DFT-r2SCAN run on P at the Cu(111)/β-Si3N4(0001) coincidence interface, areal solute density 1/0.50 nm⁻², commensurate 9:1 surface cells, θ = 0°, ε(Si3N4) = -0.3%, -0.3% (remark: not checked against measurements; an idealized interface, with no sites tried inside the Si3N4; may not be fully relaxed; the conductor would break within itself first; the fracture surfaces are metastable) finished: surface segregation energy, substitutional solute in bulk Cu to the Cu fracture surface, negative if bound = -1.37 eV
DD-PBE0 on HSE06 geometries run on bixbyite In2O3, vacancy–Sn defect pair (Va_In–Sn_In), charge -1, spin 1/2, on the In site with 6 O at a mean 2.18 Å and the In site with 6 O at a mean 2.19 Å, about C1 symmetry, nucleus: In with 6 O at 2.08 to 2.28 Å, 2.28 Å from the atom with the most spin (remark: this charge is never the stable one) finished: ¹¹⁵In nuclear quadrupole coupling constant = -113 MHz, atomic spin population (Voronoi partitioning) = -0.006 electrons
DFT-r2SCAN run on BN in F-43m, O–C defect pair (O_N–C_N), in the q = 0 charge state (remark: such values missed their lab check, which had only other elements) finished: initial-state B 1s core-level binding energy shift relative to the pristine crystal for an atom 1.0 Å from the defect center = -0.39 eV, B 1s binding-energy shift from the defect-free crystal in the initial-state approximation (average of 2 atoms 2.0 Å from the defect center) = -1.21 eV, B 1s binding-energy shift from the defect-free crystal in the initial-state approximation (average of 2 atoms 2.1 Å from the defect center) = 0.93 eV, initial-state B 1s core-level binding-energy shift relative to the perfect crystal (single atom 2.7 Å from the defect center, lower value of the 2 inequivalent sites at that distance) = -1.19 eV, initial-state B 1s core-level binding energy shift relative to the pristine crystal for an atom 2.7 Å from the defect center (higher value of 2 inequivalent site types at that distance) = 0.97 eV
DFT-PBEsol run on Ge-substituted rutile TiO2 (1 Ge_Ti per 8-f.u. cell), (110) film at +2% biaxial strain, space group Cm, the ideal rutile cell's axes a ≤ b, single domain at 0 K and fixed strain (remark: the same calculation in r2SCAN+rVV10 missed its lab check; a very soft mode makes the permittivity uncertain normal to the film; functionals disagree on whether it's polar; for one orientation of the dopants; the soft mode is very sensitive to the pseudopotentials; the cell is polar, so this may be a frozen ferroelectric's response; undoped rutile TiO2 comes out much too soft) finished: mean zero-frequency dielectric permittivity ε(0) = 261, static dielectric constant perpendicular to the film = 291, static dielectric constant along a = 247, zero-frequency dielectric constant for E ∥ b = 247, εc(0) = 290
harmonic transition-state theory on optB88-vdW//rev-vdW-DF2 run on cyclo[C(C(CH2)(CH3))CHCHC(CH3)(O)CHCH]_ad + O_ad → cyclo[C(C(CH)(CH3))CHCHC(CH3)(O)CHCH]_ad + OH_ad on the (10-11) surface of Ru (remark: the same calculation in rev-vdW-DF2 missed its lab check on barriers) finished: log10 of the forward reaction rate per site in s⁻¹ at unit coverages and 200 °C = -2.6, log10 of the forward reaction rate per site in s⁻¹ at unit coverages and 300 °C = 0.2, log10 of the forward reaction rate per site in s⁻¹ at unit coverages and 400 °C = 2.2, log10 of the reverse rate coefficient in s⁻¹ per surface site at 300 °C, for unit coverages of the reacting species = 4.7
ωB97M-V//ωB97X-D3(BJ) run on gas-phase dissociative electron attachment e⁻ + GeEt3 → GeEt2⁻ + C2H5 (remark: not checked against measurements) finished: thermodynamic threshold (T = 0 K) = 1.31 eV
DFT-r2SCAN run on amorphous Ga-Zn mixed oxide with a molar Ga-to-Zn ratio of 1:2, Ga atom (with a share of the trapped electrons; neighbours O at 1.89, 1.91 and 1.96 Å; nearest metal Zn at 2.38 Å; 5.68 Å from the defect) at interstitial H (charge -1; as a hydroxyl; nearest metals Zn at 2.4 Å, Ga at 2.5 Å, Zn at 2.5 Å, Zn at 2.5 Å and Ga at 3.0 Å) (remark: not checked against measurements; a learned potential made the glass; metals trap two of the electrons, and in HSE06 such forms are almost never as stable as charge +1; without the cell's charged background, about 0.2 eV higher per unit of positive charge; with the core hole its sign may differ) finished: Ga 1s XPS binding energy shift (initial-state approximation) referenced to the mean of all Ga sites in the defect-free film = -0.60 eV, initial-state chemical shift of the Ga 1s XPS binding energy from the same atom's defect-free value = -0.86 eV
DFT-HSE06 run on a regular Si-O bond near the interface of amorphous HfO2 on amorphous SiO2, 1.3 Å into the amorphous SiO2 from interface 1, total charge 0, reaction: Si-O + a free H atom → Si• + H-O (remark: one path at one site in one model; the bonds that change differ from those named; an end point may not be fully relaxed; not checked against measurements) finished: energy of the initial state relative to the neutral site alone and a free H atom = 0.14 eV
LAK on r2SCAN geometries run on amorphous mixed oxide of indium, gallium and zinc in the atomic proportions 1:2:1, O atom (bonded to 2 Ga and 1 Zn; 3.48 Å from the defect) at interstitial H (charge -1; as a hydroxyl; nearest metals Zn at 2.3 Å, Zn at 2.4 Å, Ga at 2.5 Å, In at 2.7 Å and In at 3.0 Å) (remark: such values missed their lab check; a learned potential made the glass; metals trap two of the electrons, and in HSE06 such forms are almost never as stable as charge +1) finished: electric quadrupole coupling constant C_Q of the O-17 nucleus = 4.94 MHz
LAK on r2SCAN geometries run on Al-doped SiGe (F-43m, 2.2×10²⁰ cm⁻³, 0.926% of Ge sites substituted), non-SOC calculation, ordered alloy host at its undoped r2SCAN lattice constants, periodic neutral impurity array (remark: not checked against measurements) finished: E_VBM − EF = 0.129 eV, E_CBM − EF = 1.216 eV
r2SCAN+rVV10 run on Si(111), with one H on each top Si atom, etch step (*Si)GeHCl2 → *SiCl + GeHCl(g) (GeHCl leaving), 1.15 nm² cell (remark: not checked against measurements) finished: energy of reaction to the adsorbed products, desorption energy not included = 0.94 eV
r2SCAN on r2SCAN+rVV10 geometries run on N-substituted 2H-WSe2 (P63/mmc, 1.56% of Se replaced, N_N = 5.0×10²⁰ cm⁻³), bulk layered structure, periodically repeated neutral impurities, r2SCAN+rVV10 lattice of the pure host, spin-orbit coupling not included (remark: not checked against measurements; its carriers are neither clearly free nor bound) finished: shift of the conduction band minimum on doping, referenced to the host atomic cores = 0.055 eV, Bloch character retained by the conduction band edge = 94 %, fraction of the conduction band edge state on nitrogen = 0.3 %, CB edge exchange splitting (minority spin minus majority spin) = 0.012 eV
optB88-vdW//r2SCAN+rVV10 run on clean TiN(100) surface, reaction RuCp2 → C10H9Ru* + H* (by C-H scission, on the surface's metal atoms; RuCp2 = bis(cyclopentadienyl)ruthenium) at a full inhibitor layer of trimethoxy(propyl)silane (bound by Si(nPr)(OMe)3 → SiC5H13O2* + CH3O*; 1.7 per nm²), less one molecule per cell,, 1.78 nm² surface unit cell (remark: not checked against measurements; from a constrained structure, not a true saddle) finished: apparent activation energy relative to the separated reactants = -0.27 eV, ΔE‡ (from the adsorbed state) = 0.76 eV, inhibitor-induced shift in transition-state energy (inhibited minus uninhibited surface, each at its best site) = -0.95 eV
PBEsol ΔSCF on r2SCAN+rVV10 geometries run on amorphous InGaZnO4 surface with OH at an areal density of 6.9 nm⁻², surface In atom (bonded to 4 O, and to Cl of the adsorbate; 1.4 Å below the adsorbate-free surface's top heavy atom) beside intact adsorbed InCl3, coverage 0.86 × 10¹⁴ cm⁻² (remark: its lab check passed, but had no case like this; one small patch, and a learned potential made the glass; the surface is metastable, as it has a lower form; partly dissociated, with a bond stretched by over 18%; its calibration, in a metal, may not carry over; a bond of the surface opens) finished: In 3d5/2 binding energy (referenced to the vacuum level of the adsorbate-free surface, calibrated to one measured line) = 449.57 eV
ωB97M-V//ωB97X-D3(BJ) run on Cl⁺ formation from AlCl⁺ by Al loss in the gas phase (remark: not checked against measurements) finished: energy change on dissociation at 0 K = 9.00 eV
transition-state theory on ωB97M-V//PBE0-D3(BJ) run on the gas-phase reaction As(OMe)3 → AsH(OMe)2 + HCHO (remark: not checked against measurements) finished: log10 k∞ (s⁻¹) at 200 °C = -12.3, log10 k∞ (s⁻¹) at 300 °C = -7.9, log10 k∞ (s⁻¹) at 400 °C = -4.8
harmonic transition-state theory on RPBE//rev-vdW-DF2 run on surface reaction SiFN(CH3)2(a) → N(CH3)2(a) + SiF(a) over Ni-terminated Ni2Si(100) (δ phase, axes b < a < c) finished: base-10 logarithm of the forward reaction rate constant in s⁻¹ at 200 °C = 0.2, base-10 logarithm of the forward reaction rate constant in s⁻¹ at 300 °C = 2.4, base-10 logarithm of the forward reaction rate constant in s⁻¹ at 400 °C = 4.1, log10 of the reverse rate coefficient in s⁻¹ per surface site at 300 °C, for unit coverages of the reacting species = 5.6
ωB97M-V//ωB97X-D3(BJ) run on gaseous Ir(OMe), name: methoxoiridium (remark: not checked against measurements; not a one-electron transition, so may not be a spectrum's first strong band) finished: ionisation energy (vertical) = 8.33 eV
r2SCAN+rVV10 run on bare Mo(110), reaction Ru(EtCp)2 → C14H17Ru* + H* (by C-H scission; Ru(EtCp)2 = bis(ethylcyclopentadienyl)ruthenium) at a full inhibitor layer of aniline (bound by aniline → C6H6N* + ½ H2; 2.6 per nm²), 1.54 nm² cell (remark: an unconfirmed saddle) finished: length of the reacting C–H bond in the transition-state structure = 1.94 angstrom, length of the reacting H–Mo bond in the transition-state structure = 3.39 angstrom, length of the reacting C–Mo bond in the transition-state structure = 3.89 angstrom
ωB97M-V/SMD//B3LYP-D4 run on cleavage of the Si–N bond in the silicon nitride model cluster Si(NHSiH3)3-NH2 by aqueous OH⁻ in the presence of N(CH3)4⁺, 3 extra explicit H2O, [preassociated etchant] = 1 M, associative mechanism (remark: this method missed its lab check; the change with temperature is unreliable; ωB97M-V's Si-N barriers are far below those from measured etch rates) finished: maximum Gibbs energy rise from the reactants or any minimum to a later transition state at 80 °C = 61.2 kJ/mol, log10 of the per-bond transition state theory rate in s⁻¹ at 80 °C with 1 M preformed etchant complex = 3.8
r2SCAN+rVV10 run on single W adatom on a pseudomorphic Ag monolayer on W(110) (remark: the clean slab's structure differs between functionals; the added element's arrangement is assumed) finished: ΔEex (exchange with a surface atom) = -4.046 eV
RPBE//rev-vdW-DF2 run on CH3N(CH2)CHCN(CH3)CH3(a) → CH3N(CH)CHCN(CH3)CH3(a) + H(a) on the Co(0001) facet (remark: not checked against measurements) finished: ΔEr (each adsorbed species calculated separately) = -0.04 eV
DFT (LDA) run on α-In2Se3-type monolayer of In2S3 at the transition state of uniform reversal with its dipole opposite to the polar form's, the polar form is taken with its fourfold metal below and sixfold above, in an applied vertical field D/ε0, positive upward, atoms held fixed (remark: not checked against measurements) finished: E_rel w.r.t. the polar form at an E-field of -2 V/nm = 31.55 meV per 5-atom cell, E_rel w.r.t. the polar form at an E-field of -1 V/nm = 29.35 meV per 5-atom cell, E_rel w.r.t. the polar form at an E-field of -0.4 V/nm = 28.06 meV per 5-atom cell, E_rel w.r.t. the polar form at an E-field of 0 V/nm = 27.21 meV per 5-atom cell, E_rel w.r.t. the polar form at an E-field of 0.4 V/nm = 26.38 meV per 5-atom cell, E_rel w.r.t. the polar form at an E-field of 1 V/nm = 25.15 meV per 5-atom cell
DFT-r2SCAN run on amorphous In-Zn mixed oxide with a molar In-to-Zn ratio of 2:1, Zn atom (bonded to 4 O at 1.95 to 2.01 Å), non-defective cell, melt-quench realization 1 (remark: such values missed their lab check; a learned potential made the glass) finished: ⁶⁷Zn NMR quadrupolar coupling parameter C_Q = 14.0 MHz, EFG asymmetry parameter η = 0.74
r2SCAN-D4/SMD//B3LYP-D4 run on the aqueous reaction HF + Si(NH2)(OSiH3)2(NHSiH3) → SiH3(NH2) + SiF(NH2)(OSiH3)2, undissociated molecules at 1 mol/L in pure water, no explicit solvent (remark: checked against only a few measurements; the continuum hydrates HF too weakly) finished: G(products) − G(reactants) at 25 °C = -76.5 kJ/mol
transition-state theory on HSE06-D3(BJ)//r2SCAN+rVV10 run on α-cristobalite SiO2(101) with 4.9 single silanols per nm², reaction O-HfCl3* + Me2NNH2 → O-HfCl2(NHNMe2)* + HCl (co-reactant's ligand exchange; following O-H* + HfCl4 → O-HfCl3* + HCl; the grafted Hf is bonded to one O and one OH of the surface), 1.63 nm² cell (remark: r2SCAN+rVV10 missed its lab check on barriers; a barrierless path may exist; a lower path may exist; the products lie above the transition state; the saddle may be that of another motion) finished: log10(k/s⁻¹) from the adsorbed state at 400 °C = 7.5
r2SCAN+rVV10 run on F-terminated m-ZrO2(-111) (18.0 F nm⁻²), ligand transfer F* + Ga(NMe2)3 → NMe2* + GaF(NMe2)2, which hands NMe2 to a top Zr atom (originally bonded to 5 F and 3 O), surface unit cell of 1.33 nm² (remark: not checked against measurements; the starting site has a lower form; the surface is metastable, as it has a lower form) finished: reactant adsorption energy before reaction (negative means binding) = -1.15 eV, reaction energy from the separated reactants to the separated products = 0.39 eV, reaction energy before product desorption, relative to the separated reactants = -1.23 eV, ΔE_des of the gaseous product = 1.63 eV, E_rxn for the most stable form of the surface found, isolated reactants to isolated products = 0.24 eV
HSE06 on r2SCAN geometries run on amorphous In-Zn mixed oxide with a molar In-to-Zn ratio of 1:2, Zn atom (neighbours O at 1.89, 1.93 and 1.97 Å; nearest metal Zn at 2.77 Å; 2.26 Å from the defect) at an O vacancy (charge +1; the missing O was bonded to 2 In and 2 Zn; nearest metals In at 2.0 Å, Zn at 2.3 Å, Zn at 2.5 Å, In at 2.7 Å and Zn at 3.2 Å) (remark: not checked against measurements; a learned potential made the glass; it may ionize in a larger cell; the isotropic part lacks core polarization; this form is never the stable one in HSE06) finished: isotropic part of the ⁶⁷Zn hyperfine interaction = 92.0 MHz, principal ⁶⁷Zn hyperfine coupling constant of smallest magnitude = 84.0 MHz, ⁶⁷Zn hyperfine principal value (intermediate in magnitude) = 86.0 MHz, ⁶⁷Zn hyperfine coupling Azz (largest-magnitude principal value) = 105 MHz
B2GP-PLYP-D3(BJ)//ωB97X-D3(BJ) run on gaseous Nb(NMe2)3, name: tris(dimethylamido)niobium (remark: not checked against measurements; a ground state's spin is unsure) finished: electron affinity (adiabatic) = 0.13 eV, vertical detachment energy of the anion = 0.95 eV
r2SCAN ΔSCF on r2SCAN+rVV10 geometries run on gaseous tris(dimethylamino)(methyl)silane (SiMe(NMe2)3), C atom (bonded to 3 H and Si), free molecule finished: C 1s binding energy (referenced to the vacuum level, calibrated to one measured line) = 289.49 eV, C 1s XPS peak shift in binding energy, referenced to C with 4 bonded H neighbours in CH4 vapour = -1.35 eV, initial-state component of the C 1s binding energy shift with respect to C coordinated by 4 H atoms in gaseous CH4 = -0.35 eV, core-hole screening part of the C 1s CLS relative to C coordinated to 4 H in an isolated CH4 molecule = -1.00 eV
HSE06 on r2SCAN geometries run on amorphous In-Ga mixed oxide with a molar In-to-Ga ratio of 1:1, O atom (bonded to 2 In and 1 Ga; 4.00 Å from the defect) at an O vacancy holding one H (charge +1; as H on metal; the missing O was bonded to 3 In and 1 Ga; nearest metals Ga at 1.9 Å, In at 2.2 Å, In at 2.5 Å, In at 2.8 Å and In at 3.2 Å) (remark: such values missed their lab check; a learned potential made the glass) finished: electric quadrupole coupling constant C_Q of the O-17 nucleus = 5.71 MHz
DFT-HSE06 run on cubic diamond (C), Cl on a lattice site (Cl_C), charge -2, spin 1/2, about Cs symmetry, nucleus: Cl with 3 C at 1.73 to 2.06 Å, part of the defect, 2.06 Å from the atom with the most spin finished: CQ(³⁵Cl) = -67.6 MHz, EFG asymmetry parameter η = 0.52, atomic spin population (Voronoi partitioning) = 0.197 electrons, site-projected net spin of s character (PAW sphere) = 0.031 electrons, net p-electron spin within the atom's projector augmented-wave sphere = 0.143 electrons, integrated d spin density inside the atomic PAW sphere = 0.019 electrons